DFT results

r2SCAN meta-GGA gives Ti_Si substitutional defect at a 30° Shockley partial with C core in silicon carbide (space group F-43m) (Burgers vector 1/6⟨112⟩, line along ⟨110⟩, glide plane (111), core structure: glide set, with its core atoms paired along the line, one defect per 12.3 Å of line) (remark: this method missed its lab check in Si) a binding energy to the dislocation (positive if they attract, Fermi level 0.49 eV above the valence band) of 0.75 eV and a binding energy to the dislocation (positive if they attract, Fermi level 1.72 eV above the valence band) of 0.75 eV.